Simulation summary

monoclinic SiGe (No. 11)
functional: GGA-PBEsol
average volume per atom: 21.5 Å3/atom

tetragonal SrPd2Ge2 (No. 139)
functional: DFT-LDA
density of electronic states g(E) within roughly 0.2 eV on either side of the Fermi level: 0.555 states/eV per atom

monoclinic In4Ga4SSe7 (No. 6)
functional: PBE+D3(BJ)
calculated bandgap: 0.44 eV

Zn2NBr, sheet, -2% biaxial strain in its plane
functional: PET-OMat-S (machine-learned potential)
remark: without LO-TO splitting
highest-frequency Γ mode without LO–TO splitting: 582 1/cm

orthorhombic GeSiO4 (No. 65), under uniaxial strain of +1% in the [010] direction
functional: GGA-PBEsol
distance from silicon to the furthest atom in its first coordination sphere: 1.804 angstrom
mean transverse normal strain: -0.083 %

In2SeS, sheet
functional: PBE+D3
remark: doubtful
EA: 4.67 eV

orthorhombic Ga4S3Te3 (No. 71), at a pressure of 2 GPa
functional: r²SCAN
calculated bandgap: 0.00 eV

NaCl-type InSb
functional: DFT-LDA
density of electronic states g(E) within roughly 0.2 eV on either side of the Fermi level: 0.627 states/eV per atom
average v_F: 10.13 10⁵ m/s